Simulation summary

According to r2SCAN+rVV10, Bi$_{10}$Se$_{3}$ (10-11) in R-3m, #166 (Se-terminated, with Bi and Bi beneath) has a surface energy γ of 0.57 J/m².